r²SCAN+rVV10 predicts that Zn3Al2Se6 (C2) has an atomic volume of 23.3 Å³ per atom.